Calculated properties

Q: What does r2SCAN+rVV10 give for rhombohedral RaB$_2$O$_4$ (space group R3c, rhombohedral)?
A: The cell volume per atom is 14.3 Å³ per atom.

Task: estimate the r2SCAN result for hexagonal KNb$_4$Si$_8$N$_{16}$ (space group P$\bar{6}$m2, hexagonal).
Answer: cell volume per atom 12.6 Å³ per atom

Task: estimate the r2SCAN result for tetragonal Er$_5$Pd$_2$Cu$_2$ (space group I4/mmm, tetragonal).
Answer: cell volume per atom 21.5 Å³ per atom

Task: estimate the r2SCAN+rVV10 result for rhombohedral Ca$_3$Mg$_2$As$_2$Te$_2$ (space group R$\bar{3}$m, rhombohedral).
Answer: cell volume per atom 26.9 Å³ per atom

Task: estimate the r2SCAN result for rhombohedral ordered Ta$_{0.8}$Nb$_{0.2}$Re (space group R$\bar{3}$m, rhombohedral).
Answer: cell volume per atom 16.2 Å³ per atom

Task: estimate the r2SCAN+rVV10 result for tetragonal MgZr$_4$Ni$_4$Cu$_2$Pb$_4$Sn (space group I$\bar{4}$, tetragonal).
Answer: cell volume per atom 18.8 Å³ per atom

Task: estimate the r2SCAN result for monoclinic Lu$_{12}$Zr$_{10}$GeSiO$_{42}$ (space group Cm, monoclinic).
Answer: cell volume per atom 15.3 Å³ per atom

Q: What does r2SCAN give for tetragonal LiSm$_2$CuO$_2$Se$_2$ (space group P$\bar{4}$m2, tetragonal)?
A: The cell volume per atom is 17.2 Å³ per atom.